DFT results

[r2SCAN] RbBiP4O12 (space group C2/c): field gradient Vzz (Rb) = -2.86 ×10²¹ V/m², field gradient's asymmetry (Rb) = 0.74, quadrupole coupling size (Rb) = 9.24 MHz, highest NQR line (Rb) = 5.03 MHz, field gradient Vzz (Bi) = 5.73 ×10²¹ V/m², field gradient's asymmetry (Bi) = 0.58
[r2SCAN] Co3CuGa4 (space group P4/mmm): field gradient Vzz (Cu) = -1.24 ×10²¹ V/m², field gradient's asymmetry (Cu) = 0.00, quadrupole coupling size (Cu) = 6.59 MHz, highest NQR line (Cu) = 3.29 MHz
[r2SCAN] Ba3LaBi2O9 (space group P-3m1): field gradient Vzz (La) = -7.11 ×10²¹ V/m², field gradient's asymmetry (La) = 0.00, quadrupole coupling size (La) = 35.4 MHz, highest NQR line (La) = 7.59 MHz, field gradient Vzz (Bi) = -4.70 ×10²¹ V/m², field gradient's asymmetry (Bi) = 0.00
[r2SCAN] LiGd2IrO6 (space group P21/c): field gradient Vzz (Li) = 0.10 ×10²¹ V/m², field gradient's asymmetry (Li) = 0.83, quadrupole coupling size (Li) = 0.096 MHz, highest NQR line (Li) = 0.053 MHz, field gradient Vzz (Gd) = -14.1 ×10²¹ V/m², field gradient's asymmetry (Gd) = 0.42
[r2SCAN] NbFe4Al3 (space group P4/mmm): field gradient Vzz (Nb) = -0.27 ×10²¹ V/m², field gradient's asymmetry (Nb) = 0.00, quadrupole coupling size (Nb) = 2.08 MHz, highest NQR line (Nb) = 0.346 MHz, field gradient Vzz (Fe) = -2.15 ×10²¹ V/m², field gradient's asymmetry (Fe) = 0.74
[r2SCAN+rVV10] Ge4TeSe3 (space group Pmn21): field gradient Vzz (Te) = 3.29 ×10²¹ V/m², field gradient's asymmetry (Te) = 0.71
[r2SCAN] NaLaCd2O4 (space group I4/mmm): field gradient Vzz (Na) = 0.017 ×10²¹ V/m², field gradient's asymmetry (Na) = 0.00, quadrupole coupling size (Na) = 0.042 MHz, highest NQR line (Na) = 0.021 MHz, field gradient Vzz (La) = 3.89 ×10²¹ V/m², field gradient's asymmetry (La) = 0.00
[r2SCAN] La2NiAl (space group R3m): field gradient Vzz (Ni) = 4.66 ×10²¹ V/m², field gradient's asymmetry (Ni) = 0.00, quadrupole coupling size (Ni) = 18.2 MHz, highest NQR line (Ni) = 9.12 MHz, field gradient Vzz (Al) = 2.65 ×10²¹ V/m², field gradient's asymmetry (Al) = 0.00
[r2SCAN] BaNb2F12 (space group P1): field gradient Vzz (Ba) = 4.03 ×10²¹ V/m², field gradient's asymmetry (Ba) = 0.19, quadrupole coupling size (Ba) = 23.0 MHz, highest NQR line (Ba) = 11.6 MHz
[r2SCAN+rVV10] C5H3BrN2S (space group P21/c): field gradient Vzz (S) = 19.0 ×10²¹ V/m², field gradient's asymmetry (S) = 0.90, quadrupole coupling size (S) = 31.8 MHz, highest NQR line (S) = 17.9 MHz, field gradient Vzz (Br) = 79.2 ×10²¹ V/m², field gradient's asymmetry (Br) = 0.02
[r2SCAN] Ca3Ti2O7 (space group I4/mmm): field gradient Vzz (Ti) = -0.33 ×10²¹ V/m², field gradient's asymmetry (Ti) = 0.00, quadrupole coupling size (Ti) = 1.97 MHz, highest NQR line (Ti) = 0.423 MHz
[r2SCAN] CuCr5S8 (space group F-43m): field gradient Vzz (Cu) = 0.00 ×10²¹ V/m²